## ZrO2(-111) (monoclinic, clean surface), surface Zr atom (bonded to 6 O, and to C of the adsorbate; 0.9 Å below the adsorbate-free surface's top heavy atom) beside intact adsorbed AlMe2Cl, adsorption density 0.75 nm⁻²
PBEsol ΔSCF on r2SCAN+rVV10 geometries results
remark: its lab check passed, but had no case like this; less sure for a transition metal in a compound
core-level Zr 3d5/2 binding-energy shift (relative to the substrate's own line): 0.11 eV